{"compound": "YTi2O5", "space_group": "Cc", "method": "r2SCAN+U", "density [g/cc]": 4.55, "ΔE vs. competing phases [meV per atom]": 96}
{"compound": "beta-NbO(PO4)", "space_group": "Pnma", "method": "DD-RSH-CAM with spin-orbit coupling", "calculated lowest direct band-to-band transition energy minus band gap in DD-RSH-CAM [eV]": 0.00}
{"compound": "Ca3LaZrNb3O12", "space_group": "Pc", "method": "r2SCAN meta-GGA", "V/N [A^3/atom]": 12.8}
{"compound": "LaBiPdS5", "space_group": "P21", "method": "r2SCAN+rVV10", "V/N [A^3/atom]": 21.9}